DFT results

α-quartz SiO<sub>2</sub> [P3<sub>2</sub>21], F-C pair (F<sub>O</sub>–C<sub>Si</sub>), charge 0, C1 symmetry, local vibrational mode: the 3rd highest of 4, in a phonon gap | RPBE at r2SCAN's lattice (remark: its lab check passed, but had no case like this; may lie within the host's longitudinal optical band) | wave number within the harmonic approximation: 880 cm⁻¹
the reaction CH2C(C)CH2* → CH2CC* + CH2* on Al-terminated RuAl(100) | optB88-vdW//rev-vdW-DF2 (remark: the same calculation in rev-vdW-DF2 missed its lab check) | activation energy (E<sub>a</sub>) relative to the adsorbed reactant state: 2.24 eV
adsorbate-free Y<sub>2</sub>O<sub>3</sub>(111) (bixbyite), reaction Y* + BBr3(g) → [1 B in Y's place]* + YBr3(g) at a top Y atom (originally bonded to 5 O), simulation cell with a 1.94 nm² cross-section parallel to the surface | r2SCAN+rVV10 (remark: not checked against measurements) | energy change of the conversion reaction: 0.33 eV
In-Zn-O in the amorphous phase (In:Zn at. ratio 1:3), O atom (bonded to 2 In and 1 Zn at 2.00 to 2.12 Å), quenched structure 3, no defects | r²SCAN (remark: such values missed their lab check; a learned potential made the glass) | oxygen-17 quadrupolar coupling C_Q: 4.05 MHz | electric field gradient asymmetry parameter: 0.81
bare Ru(0001), reaction Hf(MeCp)2Me(OMe) → C14H19HfO* + H* (by C-H scission; Hf(MeCp)2Me(OMe) = methoxo(methyl)bis(methylcyclopentadienyl)hafnium) at a full inhibitor layer of 3-hexyne (bound by hexyne → C6H9* + ½ H2; 3.2 per nm²), less one molecule per cell,, 1.57 nm² cell, gas at 10 Pa | transition-state theory on rev-vdW-DF2//r2SCAN+rVV10 (remark: not checked against measurements; assumes that the H is carried off; with estimated vibrations) | log10 of net reaction events per site per second at 150 °C, disregarding competing reactions: -8.3 | log10 of net reaction events per site per second at 250 °C, disregarding competing reactions: -7.6 | log10 of net reaction events per site per second at 350 °C, disregarding competing reactions: -7.1
wurtzite CoO(0001) with 5.7 bridging OH per nm² (a model of cobalt's native oxide), reaction O-H* + Hf(NEtMe)4 → O-Hf(NEtMe)3* + HNEtMe (Hf(NEtMe)4 = tetrakis(ethylmethylamido)hafnium), 1.40 nm² cell | r2SCAN+rVV10 (remark: this method missed its lab check on barriers) | transition-state level, with the zero of energy at the separated reactants: -2.26 eV
ZnGaInO<sub>4</sub> [P2/m], N substitutional on O (N<sub>O</sub>), with an ordered cation distribution, O site with local environment 2 Ga + 2 Zn, mean neighbour distance 1.99 Å, net spin moment 1 μB when the charge is +2 and 2 μB when it is +1, in a metastable geometry when it is +1 | DD-r2SCAN (remark: one charge is never the lowest (negative U)) | E(2+/1+) - E<sub>VBM</sub>: 3.70 eV | E<sub>CBM</sub> - E(2+/1+): 0.39 eV
pristine InP(110), reaction SiH4(g) → SiH3* + H* (dissociative adsorption; SiH3 goes to the P atom and H to the In atom) at two top atoms that surface each other across a trough (bare In and bare P), calculated in a cell of 1.47 square nanometers | RPBE//r2SCAN+rVV10 (remark: r2SCAN+rVV10 missed its lab check on barriers) | forward barrier from the adsorbed state: 0.70 eV | energy of the activated complex with the isolated reactants taken as zero: 0.80 eV | E<sub>a</sub>,rev: 0.55 eV | overall ΔE‡ (greatest rise from any state to any that follows it): 0.80 eV
F⁻ production by DEA to gas-phase WF<sub>4</sub>(NH<sub>2</sub>) with WF<sub>3</sub>(NH<sub>2</sub>) as the neutral fragment | PBE0-D3(BJ)//ωB97X-D3(BJ) (remark: not checked against measurements) | thermodynamic threshold (T = 0 K): 2.14 eV
HCl adsorbed on bare β-Si3N4(0001), coverage 0.67 per nm², intact | RPA+rSE@PBEsol//r2SCAN+rVV10 (remark: not checked against measurements; the surface is metastable, as it has a lower form; at best metastable, as a reacted form is lower in r2SCAN+rVV10) | E<sub>ads</sub> (negative for stable adsorption): -0.67 eV
free-standing ZrO<sub>2</sub> slab (parent phase: polar orthorhombic Pca21, orientation: (001), cation layers: 6), polar axis c, with 2 × (O added as a peroxide) on each face per 27 Å² cell, faces named by its polarization as cut | r2SCAN+rVV10 (remark: not checked against measurements; the film left that phase as it relaxed, and what it became depends on the search; the k-mesh can miss a band edge) | ionisation energy of the positively polarised face: 7.66 eV | ionisation energy I of the surface with negative bound charge: 7.66 eV | electron affinity E<sub>vac</sub> − E<sub>C</sub> on the side with positive bound polarization charge: 4.38 eV | electron affinity (negative polarization face): 4.39 eV | calculated E<sub>gap</sub> (counting any surface states): 3.28 eV
As⁺ + CF<sub>3</sub>⁻ ion-pair channel in electron collisions with gas-phase As(CF<sub>3</sub>) | PBE0-D3(BJ)//ωB97X-D3(BJ) (remark: not checked against measurements; an atom's spin-orbit lowering may be too small) | thermodynamic threshold (T = 0 K): 10.62 eV
gas-phase reaction AlMe3(NHMe2) → AlMe3 + HNMe2 | r2SCAN-D4//PBE0-D3(BJ) (remark: this method missed its lab check) | bond dissociation energy at 298 K (as an enthalpy): 117.0 kJ mol⁻¹
Ru2Si [Pnma], free-standing 0.62 nm thick (001) film, 10 atomic layers, both faces Si-terminated and cut 0.24 Å above the next Ru layer, 300 K, current along [100] | PBEsol on rescaled r2SCAN geometries (remark: not checked against measurements) | ballistic conductance per unit width: 5.15 G₀/nm | conductance per unit cross-section in the ballistic limit: 0.651 ×10¹⁵ S/m² | Sharvin conductance per unit area relative to the bulk value: 1.26 | conductivity relative to bulk at the same constant relaxation time: 1.51
gaseous dichlorodimethylsilane (SiMe2Cl2), C atom (bonded to 3 H and Si; one of 2 alike), free molecule | PBEsol ΔSCF on r2SCAN+rVV10 geometries | binding energy E<sub>b</sub> of the carbon 1s level with respect to the vacuum level on a scale anchored to one measured peak: 290.57 eV | ΔBE(C 1s) vs. gas-phase CH<sub>4</sub> (reference C bonded to 4 H): -0.27 eV
SiH<sub>3</sub>SiHSiH<sub>3</sub> adsorbed on the Si-terminated Mo<sub>3</sub>Si(110) surface | rev-vdW-DF2 (remark: an adsorbate has partly split) | net atoms-in-molecules (AIM) charge of the adsorbate: -0.39 e | ΔΦ<sub>ads</sub> at an area of 1.35 nm² per adsorbate: -0.25 eV | highest adsorbate normal-mode frequency (harmonic approximation): 2171 cm⁻¹
gas-phase dissociative electron attachment e⁻ + i-C4H10 → iBu⁻ + H, parent molecule: isobutane | CCSD(T)//ωB97X-D3(BJ) (remark: not checked against measurements) | thermodynamic threshold (T = 0 K): 4.21 eV
Pca2₁ Hf<sub>0.5</sub>Zr<sub>0.5</sub>O<sub>2</sub> with 6.25% Er on cation sites, compensated by vacancies on 1.56% of O sites, (111)-oriented film at 0% biaxial strain, single Hf<sub>15</sub>Zr<sub>15</sub>Er<sub>2</sub>O<sub>63</sub> special quasirandom structure | DFT-LDA (remark: not checked against measurements) | unit-cell dimension a: 5.200 Å | lattice constant b: 5.013 Å | cell parameter c: 5.047 Å
the reaction PH3* → PH2* + H* on Al/Co-terminated CoAl(110) | harmonic transition-state theory on rev-vdW-DF2 (remark: this method missed its lab check on barriers; the saddle is mainly another motion than the bond's breaking) | log10 of the forward rate coefficient in s⁻¹ at 200 °C: 11.2 | log10 of the forward rate coefficient in s⁻¹ at 300 °C: 11.3 | log10 of the forward rate coefficient in s⁻¹ at 400 °C: 11.4 | log10 of the backward rate constant in site⁻¹ s⁻¹ at 300 °C and unit coverages: 2.0 | log10 of the reaction probability per incident gas molecule at 300 °C: 0.0
first transition state for In–N bond cleavage in In(OH)<sub>2</sub>(H<sub>2</sub>O)-NHIn(OH)<sub>2</sub>(H<sub>2</sub>O) (InN cluster model) by H<sub>3</sub>PO<sub>4</sub> in water, 3 further explicit waters, etchant at 1 mol/L, a path on which the metal first binds the new group; at this point: In-O forms | ωB97M-V/SMD//B3LYP-D4 | In-N Wiberg bond order (bond to the leaving group): 0.51 | partial charge on the central In from IAO population analysis: 1.62 e | intrinsic atomic orbital (IAO) charge of the departing nitrogen: -1.00 e | Wiberg bond order (WBO) of the forming indium–oxygen bond: 0.07
adsorbate-free Cu(100) surface, ordered monolayer of the phosphonic acid C10H6F17O3P (R-PO(OH)2 → RPO3H* + ½ H2, R = 1H,1H,2H,2H-perfluorodecyl), 3.16 molecules/nm², 1 per cell | BEEF-vdW on rev-vdW-DF2 geometries (remark: this kind of calculation missed its lab check; such changes were mostly too negative) | work function shift relative to the uncoated surface: 0.43 eV
the aqueous cleavage of the Si-Si bond of SiH2(OH)-SiH2F (a cluster model of silicon) by water, 3 further explicit waters, in pure water, associative path | PBE0-D3(BJ)/SMD//B3LYP-D4 (remark: this method missed its lab check; the change with temperature is unreliable) | common logarithm of the transition-state theory (TST) rate per bond per second in pure water at 80 °C: -3.4 | common logarithm of the transition-state theory (TST) rate per bond per second in pure water at 160 °C: -2.1
W [Im-3m], in shear on (112) along [-1-11], other stresses relaxed | RPBE | shear stress based on instantaneous area at a shear strain γ of 19.2%: 16.5 GPa | shear stress based on instantaneous area at a shear strain γ of 21%: 15.9 GPa
adlayer of Cp on Ru/Si-terminated CsCl-type RuSi(110), 0.97 nm² of surface per periodic cell | rev-vdW-DF2 | eΦ at an adsorbate coverage of 4.1 per nm²: 4.32 eV | mean net charge per adsorbate from Bader analysis, coverage 4.1 per nm²: -0.30 e
Mo(110) with adsorbed H<sub>2</sub> | detailed balance with unit sticking on rev-vdW-DF2 (remark: this method missed its lab check on binding energies) | desorption rate constant at 200 °C, log10(k/s⁻¹): 10.5 | desorption rate constant at 300 °C, log10(k/s⁻¹): 11.1 | desorption rate constant at 400 °C, log10(k/s⁻¹): 11.6
metal-ferroelectric-metal stack of (001)-oriented P4mm PbTiO<sub>3</sub> and Pt(001) electrodes at zero bias, 17-cation-layer film, PbO termination, biaxial epitaxial strain of -1%, fcc-Pt strained to the film lattice, abrupt monodomain model | r2SCAN+rVV10 (remark: this method missed its lab check; includes any change in the interface's bonding) | change in electron barrier height on polarisation reversal (pointing away from the electrode minus towards it): 0.43 eV | n-type Schottky barrier shift for P away from the electrode relative to P toward it, rescaled to a thick ferroelectric layer: 0.45 eV | effective screening length λ<sub>eff</sub>: 0.020 Å
isolated Cu⁰–Cu⁰ atom pair, collision: head-on, energy: CM frame, electronic state: lowest found | scalar-relativistic LDA (remark: not checked against measurements) | r<sub>min</sub>(E = 1000 eV): 0.536 Å | r<sub>min</sub>(E = 3000 eV): 0.3828 Å
freestanding Hf<sub>0.5</sub>Zr<sub>0.5</sub>O<sub>2</sub> membrane with (101) faces and 2 cation layers, derived from the tetragonal P42/nmc polymorph, indexed with a = 3.6 Å, b = 3.6 Å, c = 5.2 Å, alternating Hf/Zr layers, coverage of 4 H<sub>2</sub>O per 45 Å² surface cell on each side | HSE06 on r2SCAN+rVV10 geometries (remark: this method missed its lab check; sensitive to the arrangement of H; the k-mesh can miss a band edge) | ionisation energy I from bulk E<sub>v</sub> (mean of top and bottom faces): 6.67 eV
N dopant at the O site of amorphous In-Ga-O with cation ratio In:Ga = 1:5, at an O site with original Ga–O bond lengths of 1.83, 1.95 and 1.95 Å, E<sub>F</sub> at the CBM, referenced to ½N<sub>2</sub> and ½O<sub>2</sub> | HSE06 (relaxed in HSE06) (remark: a learned potential made the glass; not checked against measurements, and a related check on crystals missed; one site in one model) | E<sub>form</sub>, charge state +1: 5.62 eV | E<sub>form</sub>, charge state 0: 4.56 eV | E<sub>form</sub>, charge state -1: 4.03 eV
gas-phase dissociation InMe2I⁺ → InMeI⁺ + CH3 | ωB97M-V//ωB97X-D3(BJ) (remark: not checked against measurements) | 0 K dissociation energy: 0.87 eV
ThCr2Si2-type Rh<sub>2</sub>BaAs<sub>2</sub>, at the r2SCAN equilibrium geometry | HSE | product of bulk resistivity and electron mean free path for current along a, with constant mean free path: 16.4 ×10⁻¹⁶ Ω m² | product of bulk resistivity and electron mean free path for current along c, with constant mean free path: 16.8 ×10⁻¹⁶ Ω m² | ρ<sub>0λ</sub> from the directionally averaged conductivity in the constant-mean-free-path approximation: 16.6 ×10⁻¹⁶ Ω m²
amorphous InGaZnO_x (In/Ga/Zn molar ratio 3/1/2), Zn atom (neighbours O at 1.93, 1.99, 2.02 and 2.10 Å; H at 1.90 Å; nearest metal Zn at 2.89 Å; 1.9 Å from the defect) at interstitial H (charge 0; as H on metal; nearest metals Zn at 1.7 Å, Zn at 1.9 Å, In at 2.7 Å, Ga at 3.1 Å and In at 3.3 Å) | LAK on r2SCAN geometries (remark: a learned potential made the glass; the structure isn't a minimum in HSE06; this form is never the stable one in HSE06) | atomic s spin population ρ<sub>s</sub> in the PAW sphere: -0.009 electrons | n<sub>p</sub>↑ − n<sub>p</sub>↓ within the atomic PAW sphere: -0.001 electrons | atomic d spin population ρ<sub>d</sub> within the PAW radius: 0.041 electrons